Computed values

Calculations on a vanadium-on-Si substitution in 4H-silicon carbide in P6_3mc (Si_k site, net magnetic moment 1 μB when the charge is 0 and 2 μB when it is -1) with DD-r2SCAN + one-dimensional multiphonon theory with HSE06 coupling (remark: other routes probably dominate; such values missed their lab check badly, and real capture can be far faster) yield an electron capture cross section by direct multiphonon emission at 300 K for the defect in charge state 0 of 1.8e-21 cm² and a direct nonradiative multiphonon hole capture cross section at T = 300 K, initial charge state -1 of 3.3e-23 cm².
Calculations on Li_Hf in monoclinic hafnium oxide in P2_1/c (net magnetization 2 μB (q = +1), 1 μB (q = 0)) with r2SCAN + one-dimensional multiphonon theory with HSE06 coupling (remark: the same atoms are lower as another defect; one charge would lose its carrier to a band; the host also self-traps holes; from an extrapolated curve; near or past the s-wave limit, so it only shows fast capture; such values missed their lab check badly, and real capture can be far faster) yield a direct nonradiative multiphonon hole capture cross section at T = 300 K, initial charge state 0 of 1.8e-18 cm².
Calculations on Os_Si in β-silicon nitride in P6_3/m (net magnetization 0 μB (q = 0), 1 μB (q = -1)) with r2SCAN + one-dimensional multiphonon theory with HSE06 coupling (remark: the carrier changes its orbital on the way; other routes probably dominate; such values missed their lab check badly, and real capture can be far faster) yield a direct nonradiative multiphonon hole capture cross section at T = 300 K, initial charge state -1 of 7.8e-23 cm².
Calculations on Pt_Si in zinc blende SiGe (alloy with ordered site occupancy, spin-only moment 2 μ_B at charge state 0, 1 μ_B at charge state -1) with HSE06 + one-dimensional multiphonon theory (remark: the same atoms are lower as another defect; the spin is unsure; from an extrapolated curve; other routes probably dominate; such values missed their lab check badly, and real capture can be far faster) yield a direct nonradiative multiphonon hole capture cross section at T = 300 K, initial charge state -1 of 2.7e-18 cm², a direct nonradiative multiphonon hole capture cross section at T = 150 K, initial charge state -1 of 1.8e-21 cm², a direct nonradiative multiphonon hole capture cross section at T = 450 K, initial charge state -1 of 6.4e-17 cm², a nonradiative hole capture coefficient at 300 K, direct multiphonon emission, for a centre initially in charge state -1 of 4.7e-11 cm³/s and a thermal activation energy of σp near 300 K, hole capture by the defect in charge state -1 of 0.23 eV.